Calculated properties

Task: estimate the DD-r2SCAN result for a F interstitial defect in monoclinic HfO2 (total spin moment of 1 μB in the 0 charge state and 0 μB in the -1 charge state, with a metastable structure in the -1 charge state) (remark: such values missed their lab check).
Answer: classical (Franck-Condon) emission energy for radiative electron capture at charge 0 2.46 eV and vertical absorption energy for exciting an electron from the defect at charge -1 to the conduction band 5.99 eV